Task: estimate the r2SCAN0 result for Mg3Cd3S4Se2 (P3m1).
Answer: calculated minimum vertical band gap 3.373 eV

Task: estimate the r²SCAN result for Mn₄Pt₃ (R3) (at 5 GPa) (remark: not the ground state; doubtful).
Answer: volume 14.7 A^3/atom

Task: estimate the PBEsol result for Al₆NiIrAg₄ (P4mm).
Answer: volume 14.9 A^3/atom

Q: What does r2SCAN+D3(BJ) give for Nb₈TaZr₃ (R3m)?
A: The volume is 19.4 A^3/atom.

Q: What does SevenNet-l3i5 (machine-learned potential) give for ordered PuSe₀.₂₅S₀.₇₅ (Pm3̄m) (+2.4% biaxial strain in the (001) plane, other dimensions held)?
A: The strain energy per atom is 14.07 meV/atom and the mean in-plane stress (negative in compression) is 3.952 GPa.

Q: What does revPBE0 give for magnesium hexafluorostannate (Fm3̄m)?
A: The calculated bandgap is 8.37 eV.

Task: estimate the EAM (force field) result for Co₂Ti₅Ta (P4̄m2) (remark: doubtful: the cell is unstable against strain in DFT).
Answer: modulus of rigidity (Hill average) 36.37 GPa, Young's modulus (Voigt–Reuss–Hill average) 99.09 GPa, single-crystal elastic constant C11 244.2 GPa, single-crystal elastic constant C12 57.57 GPa, single-crystal elastic constant C13 56.77 GPa and single-crystal elastic constant C33 248.6 GPa

Q: What does rev-vdW-DF2 give for CdAsI (P2₁/m) (+1.5% biaxial strain in the (001) plane)?
A: The DOS within ~0.2 eV of EF is 0.209 states/eV per atom.

Task: estimate the HSEsol result for Co₅Zr (F4̄3m) (remark: doubtful).
Answer: volume 12.7 A^3/atom

Q: What does SCAN give for NiSc₅ (C2/m) (at 8 GPa)?
A: The DOS within ~0.2 eV of EF is 1.114 states/eV per atom.

Q: What does rSCAN give for orthorhombic beryllium silicon nitride (Pna2₁) (+1.5% biaxial strain in the (001) plane, other dimensions held)?
A: The calculated bandgap is 5.85 eV.

Task: estimate the r²SCAN result for CuMnO2 (P-1) (+1% biaxial strain in the (001) plane).
Answer: longest center-to-vertex distance in the Mn coordination polyhedron 1.944 Å and out-of-plane strain normal to (001) -0.493 %

Task: estimate the r2SCAN+D3(BJ) result for InSb₃S₂Te₄ (Pm) (+2% biaxial strain in the (001) plane).
Answer: volume 30.4 A^3/atom

Q: What does WC give for Fe₂BeSi (P4/mmm)?
A: The DOS within ~0.2 eV of EF is 0.917 states/eV per atom, the average Fermi velocity is 3.214 10⁵ m/s, the DOS spin polarization near EF is -44.80 % and the max. atomic spin moment ms is 0.551 μB.

Task: estimate the MACE-MPA-0 (machine-learned potential) result for La₂SbTe (Imma).
Answer: bulk elastic modulus 51 GPa

Q: What does r²SCAN give for AlAg₈ (C2/m)?
A: The reflectance (589 nm) is 91.47 %, the index of refraction at 589 nm is 0.386, the optical constant k at λ = 589 nm is 4.024, the index of refraction at 193 nm is 1.021 and the optical constant k at λ = 193 nm is 1.338.